DFT results

## hydroxylated α-cristobalite SiO2(101) (single silanols, 4.9 OH/nm²), reaction B-O-H* + Sn(NMe2)4 → B-O-Sn(NMe2)3* + HNMe2 (next cycle's ligand exchange; following O-H* + BCl3 → O-BCl2* + HCl and then O-BCl2* + H2O → O-BCl(OH)* + HCl and then O-BCl(OH)* + H2O → O-B(OH)2* + HCl; the grafted B is bonded to one O of the surface), 1.63 nm² cell
r2SCAN+rVV10 results
ε_HOMO of the product slab relative to the vacuum level after removal of any volatile product: -5.32 eV
slab LUMO energy relative to vacuum after the reaction step (any gaseous product removed): -1.76 eV
outward dipole moment change Δμ per cell after the reaction step, relative to the surface before it, excluding any gas-phase product: 1.00 e Å